When Al<sub>5</sub>PSb<sub>4</sub> (R3m) ((0001) biaxial strain, ε = +1%) is calculated with DFT-PBEsol, the mean atomic volume is 27.8 Å³/atom.